First-principles data

crystal, space group, system, method, remark, result
gaseous OsI, -, name: osmium monoiodide, ωB97X-D3(BJ), -, q_Hirshfeld(Os) 0.14 e; q_Hirshfeld(I) -0.14 e; Hirshfeld spin density on Os 2.90; Hirshfeld spin density on I 0.10
bare surface of noncrystalline InGaZnO4, -, "etch step *ZnBr + HBr(g) → *ZnBr-Br + H (on 1 O) (HBr splitting its H-Br bond; once the site has reacted with 1 HBr), at a site with one Zn that starts bonded to O at 1.95, O at 2.03, O at 2.04 and Br at 2.41 Å, 1.16 nm² cell", r2SCAN+rVV10, one patch of a glass that a learned potential made; charges from the smooth valence density, q_Bader(TS) summed over the atoms from the gas -0.08 e; sum of the Bader charges of the atoms from the gas phase (products adsorbed) 0.11 e
"hydroxylated monoclinic ZrO2(001), with 7.5 bridging OH per nm²", -, "reaction O-H* + AlMe2Cl → O-AlMeCl* + CH4 (first ligand exchange), 1.07 nm² cell", r2SCAN+rVV10, -, "d(Al-O) of the new bond, product 1.78 angstrom"
amorphous In-Ga-Zn-O (In:Ga:Zn = 1:1:4), -, "H atom (neighbours Zn at 1.66 Å (which has 3 O), Zn at 1.83 Å (4 O); nearest O at 2.44 and 2.64 Å) at interstitial H (charge -1; as H on metal; nearest metals Zn at 1.7 Å, Zn at 1.8 Å, Zn at 2.4 Å, Zn at 2.6 Å and Zn at 2.6 Å)", HSE06 on r2SCAN geometries, "such values missed their lab check, which had only other elements; a learned potential made the glass; usually not the lowest form at this charge; the sign means little, as η is near 1", ²H quadrupole coupling constant C_Q 0.033 MHz; η (EFG) 0.95
the reactant complex of the gas-phase protolysis WO2Cl2 + HCOOH → WO2(HCOO)Cl + HCl, -, singlet, ωB97X-D3(BJ), -, r(H–Cl) for the bond made in the reaction 4.00 angstrom; bond order (Mayer) of the H–Cl bond formed on going from reactants to products 0.00
polar orthorhombic ZrO2 (space group 29) with cation-site Sr at 3.12% and compensating O vacancies on 1.56% of the O sublattice, -, "polar-phase (001) in-plane lattice, ε∥ = 0%, this phase in its lowest-energy epitaxial orientation, single quasirandom Zr31SrO63 supercell", DFT-r2SCAN, not checked against measurements, energy relative to the polar orthorhombic Pca2_1 film 0.0 meV per formula unit
"substrate-free HfO2 film with a thickness of 6 cation layers, cut parallel to the (001) plane of the polar Pca21 crystal", -, "uncapped film with its in-plane lattice relaxed, polar direction c, areas of the unrelaxed cut, sides named by that cut's polarization", r2SCAN on r2SCAN+rVV10 geometries, "not checked against measurements; the film left that phase as it relaxed, and what it became depends on the search", "surface excess energy per unit area relative to the parent crystal, averaged over both sides 1.354 J m⁻²; relative energy ΔE referenced to monoclinic P21/c bulk 430.8 meV per cation; vacuum level (VL) offset of the +P face with respect to the −P face 0.00 eV"
amorphous In-Ga-Zn-O (In:Ga:Zn = 1:3:2), -, "Ga atom (neighbours O at 1.83, 1.85, 1.95 and 1.96 Å; nearest metal Zn at 2.91 Å; 7.13 Å from the defect) at an O vacancy holding one H (charge 0; as H on metal; the missing O was bonded to 2 Ga and 1 Zn; nearest metals Ga at 1.9 Å, Zn at 1.9 Å, Ga at 2.5 Å, Ga at 3.2 Å and In at 3.4 Å)", LAK on r2SCAN geometries, a learned potential made the glass; this form is never the stable one in HSE06, Ns↑ − Ns↓ in the atom's PAW sphere 0.002 electrons; spin-up minus spin-down p occupancy of the atom's PAW sphere 0.002 electrons; l = 2 spin population in the atom's PAW augmentation sphere 0.000 electrons
"Ru(0001), with a quarter layer of O in hcp hollows (2×2)", -, "O atom (bonded to C and Al, and to Ru of the surface) of intact adsorbed AlMe2(OiPr), coverage 0.99 per nm²", RPBE ΔSCF on r2SCAN+rVV10 geometries, "its lab check passed, but had no case like this", O 1s core-electron binding energy (CEBE) from EF on a scale anchored to one measured line 530.75 eV
reaction SiH4* + Br* → SiH3* + HBr* on the Mo(110) surface, -, -, r2SCAN+rVV10//rev-vdW-DF2, not checked against measurements, ΔE_rxn (species adsorbed separately) 2.39 eV
amorphous In-Ga-Zn-O (In:Ga:Zn = 2:1:3), -, "O atom (bonded to 2 Ga and 2 Zn; 2.45 Å from the defect) at interstitial H (charge -1; as a hydroxyl; nearest metals Ga at 2.4 Å, Zn at 2.5 Å, Zn at 2.5 Å, In at 2.5 Å and Zn at 2.6 Å)", LAK on r2SCAN geometries, "such values missed their lab check; a learned potential made the glass; it may ionize in a larger cell; metals trap two of the electrons, and in HSE06 such forms are almost never as stable as charge +1; includes a lasting rearrangement of the glass", oxygen-17 quadrupolar coupling C_Q -2.45 MHz
AlN, P63mc, "ordered alloy with Ga on 1 of 8 Al sites, wurtzite structure, neutral Al7GaN8 cell of symmetry P3m1, in tension along [0001], other stresses relaxed", DFT-r2SCAN, -, length of the most stretched Al–N bond at 12.5% tensile strain 2.127 angstrom; length of the most stretched Al–N bond at 15% tensile strain 2.239 angstrom; length of the most stretched Al–N bond at 16.2% tensile strain 2.297 angstrom; length of the most stretched Al–N bond at 17.5% tensile strain 2.374 angstrom
hydrogen-passivated silicon (001) surface with 2×1 periodicity, -, "reaction PH3(g) + H* → PH2* + H2(g) (exchange with a surface group; the two bonds swap partners) at a surface Ge atom next to Si, surface cell area 2.36 nm²", transition-state theory on HSE06-D3(BJ)//r2SCAN+rVV10, not checked against measurements, "decadic logarithm of the rate per available site in 1/s, from the gas phase over the barrier, at 1 Torr and 400 °C -11.1; decadic logarithm of the rate per available site in 1/s, from the gas phase over the barrier, at 1 Torr and 600 °C -7.8; decadic logarithm of the rate per available site in 1/s, from the gas phase over the barrier, at 1 Torr and 800 °C -5.6; decadic logarithm of the rate per available site in 1/s, from the gas phase over the barrier, at 1 Torr and 1000 °C -4.1; log10 of the rate constant in s⁻¹ from the adsorbed state at 400 °C -3.7; log10 of the rate constant in s⁻¹ from the adsorbed state at 600 °C -0.1"
amorphous In-Ga-Zn-O (In:Ga:Zn = 1:3:6), -, "O atom (neighbours Zn at 1.93 Å (which has 4 O), Zn at 1.95 Å (4 O), Zn at 2.01 Å (5 O), In at 2.45 Å (4 O); 3.71 Å from the defect) at an O vacancy holding one H (charge -1; as H on metal; the missing O was bonded to 1 In, 1 Ga and 2 Zn; nearest metals Ga at 1.9 Å, Zn at 2.0 Å, Zn at 2.3 Å, In at 2.9 Å and Zn at 3.5 Å)", DFT-r2SCAN, "such values missed their lab check; a learned potential made the glass; it may ionize in a larger cell; metals trap two of the electrons, and in HSE06 such forms are almost never as stable as charge +1", oxygen-17 quadrupolar coupling C_Q -2.76 MHz; η (EFG) 0.57
Si(100)-2×1 with both atoms of every dimer capped by a single H, -, "reaction Si-H* + RuCp2 → Si-Ru(C5H5)* + CpH (ligand exchange on a hydrogen-ended surface), surface cell area 1.18 nm²", r2SCAN+rVV10, -, "d(Ru-Si) of the new bond, product 2.40 angstrom"
substitutional Ti at the Co site 0.2 Å below the Al/Co-terminated CoAl(110) surface, -, -, BEEF-vdW on rescaled rev-vdW-DF2 geometries, the same calculation in rev-vdW-DF2 missed its lab check on pure metals, "formation energy of substitutional Ti on the Co site, referenced to solid Ti and ferromagnetic solid Co 0.59 eV; solute segregation energy (zero at the corresponding site 4.1 Å deep, negative where this site is more stable) -1.05 eV"
gaseous InH2Cl, -, name: chlorodihydridoindium, B2GP-PLYP-D3(BJ)//ωB97X-D3(BJ), not checked against measurements, ionisation energy (vertical) 10.72 eV; adiabatic ionisation energy 10.07 eV; vertical electron affinity (VEA) 0.40 eV; adiabatic electron affinity EA_ad 1.01 eV; anion VDE 1.93 eV
Ta2C (tantalum hemicarbide), "P-3m1, #164", copper replacing tantalum, optB86b-vdW on r2SCAN geometries, not checked against measurements, "defect formation energy of dissolved Cu, chemical potentials fixed by bulk Cu and bulk Ta 3.38 eV"
ZnIr2B2, "I4/mmm, #139", at the r2SCAN equilibrium geometry, LAK, -, ballistic conductance per unit area across the (001) plane 0.0847 ×10¹⁵ S/m²; ballistic conductance per unit area across the (100) plane 0.227 ×10¹⁵ S/m²; ballistic conductance per unit area across the (110) plane 0.235 ×10¹⁵ S/m²; ballistic conductance per unit area across the (101) plane 0.221 ×10¹⁵ S/m²; ballistic conductance per unit area across the (111) plane 0.232 ×10¹⁵ S/m²
gas-phase dissociation SiMe(NEt2) → SiMe + NEt2, -, -, B2GP-PLYP-D3(BJ)//ωB97X-D3(BJ), not checked against measurements, 0 K bond dissociation energy 3.99 eV
gas-phase reaction CH3C(O)OH + cyclo[OSiH2OSiH2OSiH2] → CH3C(O)OSiH2OSiH2OSiH2OH, -, second reactant: a molecular model of a siloxane ring of three Si; surface modeled: silica, transition-state theory with Eckart tunneling on r2SCAN-D4//ωB97X-D3(BJ), not checked against measurements, log10 of the high-pressure-limit rate constant (cm³ molecule⁻¹ s⁻¹) at 100 °C -21.6; log10 of the high-pressure-limit rate constant (cm³ molecule⁻¹ s⁻¹) at 200 °C -20.1; log10 of the high-pressure-limit rate constant (cm³ molecule⁻¹ s⁻¹) at 300 °C -19.2; log10 of the high-pressure-limit rate constant (cm³ molecule⁻¹ s⁻¹) at 400 °C -18.5
Co at the Σ5 (210)[001] symmetric tilt grain boundary of Rh (fcc), -, "replacing Rh, 1.24 solute atoms per nm²", r2SCAN + Landauer transport, this method missed its lab check on pure metals' clean boundaries; what a magnetic solute adds depends strongly on the functional; may not be converged, added area-specific resistance vs. the undoped boundary 0.043 fΩ m²; specific resistance (resistance × area) 0.352 fΩ m²; mean electron reflection probability 45.3 %; ballistic Landauer conductance per unit area 1.289 ×10¹⁵ S/m²
amorphous SiO2 (low density), -, "one HCl molecule, single-cell bottleneck in a ring containing 9 silicon and 9 oxygen atoms, center-to-nearest-atom distance 2.72 Å in the pristine glass, closest approach 2.71 Å between H and O, evaluated at the transition state", r2SCAN+rVV10, "the glass is a bond-switching model; the top is approximate, as no saddle converged", "maximum guest harmonic frequency in the frozen-host approximation 2930 cm⁻¹; guest harm. vib. freq. (2nd highest, glass fixed) 240 cm⁻¹; 3rd largest harmonic wavenumber of the guest species with the host immobilized 170 cm⁻¹; 4th highest harmonic normal-mode frequency of the gas species with the glass network fixed 150 cm⁻¹; 5th highest harmonic normal-mode frequency of the gas species with the glass network fixed 90 cm⁻¹"
free-standing 2H-WS2 monolayer with C at the S site, -, -, r2SCAN+rVV10, -, thermodynamically stable charge state with the Fermi level at mid-gap 0.00 e
single Pt atom on freestanding pristine monolayer 1H-WSe2, -, relaxed adsorption geometry, r2SCAN+rVV10, this method missed its lab check, distance from the sheet's mid-plane 2.77 angstrom
fragmentation of a free GeCl molecule into atomic germanium and the Cl⁻ anion upon electron capture, -, -, r2SCAN-D4//ωB97X-D3(BJ), not checked against measurements; an atom's spin-orbit lowering may be too small, thermodynamic threshold (T = 0 K) 0.60 eV
MoH2Cp2 adsorbed on Mo/N-terminated β-Mo2N(001), -, -, rev-vdW-DF2, this method missed its lab check, "adsorption energy E_ads (negative = bound) -3.89 eV; ΔEf (vs. Mo(s), CH4(g), H2(g)) 7.90 eV"
second transition state in the aqueous cleavage of the Si-H bond of Si(SiH3)(NH2)(OH)-H (a cluster model of silicon with nitrogen) by HF2⁻, -, "3 further explicit waters, etchant at 1 mol/L, associative path; at this point: Si-O forms and H transfer", ωB97M-V/SMD//B3LYP-D4, -, Wiberg bond order between the central Si and the leaving H 0.82; intrinsic atomic orbital (IAO) charge on the Si center 1.24 e; leaving-hydrogen IAO charge -0.25 e; Wiberg bond order (WBO) of the forming silicon–oxygen bond 0.16
P21/c monoclinic phase of HfO2 with Co dopants at 3.12% of cation sites and charge-neutralizing O vacancies at 1.56% of sites, -, "zero pressure, one Hf31CoO63 SQS", DFT (LDA), "the gap is narrow, which makes responses unsure", "⟨ε^S⟩, static relative permittivity 17.3; minimum principal value of the static relative permittivity tensor at fixed strain 14.3; intermediate principal static dielectric constant at constant strain 18.1; largest principal static relative permittivity ε^S 19.5"
gas-phase dissociation Mo(cod)(CO)2⁻ → Mo(CO)2⁻ + cod, -, "cod: 1,5-cyclooctadiene", ωB97M-V//ωB97X-D3(BJ), not checked against measurements, energy of dissociation at 0 K 2.81 eV
amorphous-phase Si2N2O, -, "reaction Si-N + H2 → Si-H + H-N of one molecule with one Si-N bond, at one 1.88 Å bond picked for a low transition state and for a low product, with the attacked Si bonded to 4 N, and the leaving N to 3 Si at angles of 89° and 156° to the bond, with the molecule beside it, before it reacts", r2SCAN+rVV10, a learned potential made the glass, Bader atomic charge Q of the attacked silicon centre 3.02 e; Bader charge q(N) of the leaving atom -2.25 e; Bader charge on the attacking H atom of the molecule 0.04 e; transferred-H Bader charge -0.06 e
metathesis reaction SiF4 + AlH(CH3)2 → SiHF3 + Al(CH3)2F in the gas phase, -, -, ωB97X-D3(BJ), -, "molar entropy of the transition structure for elementary step 2 of 2 on the singlet PES relative to the separated reactants (298 K, 1 bar) -164.7 J/(mol K); change in zero-point energy from the free reactants to the transition state of step 2 of 2 on the singlet surface 11.0 kJ/mol"